Zn and Zr co-doped wurtzite AlN (12.5% and 12.5% of cation sites, respectively) (stress-free, one quasi-random Al36Zn6Zr6N48 cell) was studied in r²SCAN+rVV10 (remark: this method missed its lab check), where its high-frequency dielectric constant perpendicular to the c axis equals 4.96 and its ε∞ parallel to c equals 5.21.
wurtzite AlN with Zn on 8.33% of the cation sites and Ti on 8.33% of the cation sites ((0001) film at +3% biaxial strain, one quasi-random Al40Zn4Ti4N48 cell) was studied in PBEsol (remark: the same calculation in r2SCAN+rVV10 missed its lab check), where its high-frequency dielectric constant perpendicular to the c axis equals 5.23 and its ε∞ parallel to c equals 5.69.
Within r2SCAN, Mg/Hf co-substituted wurtzite-type AlN with cation fractions x_Mg = 12.5% and x_Hf = 12.5% and the dopants segregated into completely filled [0001] columns (stress-free, Al36Mg6Hf6N48 cell) (remark: the same calculation in r2SCAN+rVV10 missed its lab check) is found to have a high-frequency dielectric constant perpendicular to the c axis of 4.56 and an ε∞ parallel to c of 4.78.
Within PBEsol, wurtzite GaN containing 33.3 at.% yttrium relative to total cations (stress-free, one quasi-random Ga32Y16N48 cell) (remark: the same calculation in r2SCAN+rVV10 missed its lab check) is found to have a high-frequency dielectric constant perpendicular to the c axis of 6.57 and an ε∞ parallel to c of 6.65.
wurtzite AlN with Mg on 12.5% of the cation sites and Si on 12.5% of the cation sites (stress-free, one quasi-random Al36Mg6Si6N48 cell) was studied in PBEsol (remark: the same calculation in r2SCAN+rVV10 missed its lab check), where its high-frequency dielectric constant perpendicular to the c axis equals 4.60 and its ε∞ parallel to c equals 4.84.
wurtzite Al0.83Sc0.17N with Y on 2.08% of the cation sites (stress-free, one quasi-random Al39Sc8YN48 cell) was studied in r2SCAN (remark: the same calculation in r2SCAN+rVV10 missed its lab check), where its high-frequency dielectric constant perpendicular to the c axis equals 4.65 and its ε∞ parallel to c equals 4.84.
Within PBEsol, wurtzite Al0.67Sc0.33N with Mg on 2.08% of the cation sites and Ti on 2.08% of the cation sites (stress-free, one quasi-random Al30Sc16TiMgN48 cell) (remark: the same calculation in r2SCAN+rVV10 missed its lab check) is found to have a high-frequency dielectric constant perpendicular to the c axis of 5.49 and an ε∞ parallel to c of 5.85.
wurtzite AlN with Ca on 16.7% of the cation sites and Si on 16.7% of the cation sites ((0001) film at -3% biaxial strain, one quasi-random Al32Ca8Si8N48 cell) was studied in r²SCAN+rVV10 (remark: this method missed its lab check), where its high-frequency dielectric constant perpendicular to the c axis equals 4.45 and its ε∞ parallel to c equals 4.66.